DFT results

compound; space group; system; theory; result
Au₂Al₂STeSe₂; C2; -; MS0; calculated band gap 1.5 eV
Ba₂Sr₂CuPdO₄Se₂; I4̄m2; -; DFT (PBEsol); "transverse speed of sound in a polycrystal 2.332 km/s; elastic Debye temperature 290.3 K"
WMo₂; Cmmm; -; PET-OMAD-S (machine-learned potential); volume 15 Å³ per atom
LiIBr2; R-3m; -; r2SCAN meta-GGA; volume 32 Å³ per atom
HfZrNiS4; Cm; -1% biaxial strain in the (001) plane; PET-OMat-S+D3(BJ) (machine-learned potential); volume 18 Å³ per atom
ZrTeSeCl₂; Cm; -; r2SCAN+D3(BJ); volume 27 Å³ per atom
AuGeAs; R3m; -; PET-OMat-S (machine-learned potential); bulk modulus 50 GPa
Ba2AuAs; R3m; -; DFT (PBEsol); formation energy -0.8 eV per atom